Simulation summary

According to r²SCAN on r²SCAN+rVV10 geometries, a surface Y atom (bonded to 5 O, and to O of the adsorbate; 0.8 Å below the adsorbate-free surface's top heavy atom; one of 2 alike) beside reacted MeOH (split into CH3O (on Y) and H (on O)) on bare (111) slab of bixbyite-phase Y2O3 (coverage = 0.52/nm2) (remark: other products may be lower) has a Bader charge of Y (ground state) of 2.23 e and a Bader charge of Y (with the core hole, counting its charge) of 2.55 e.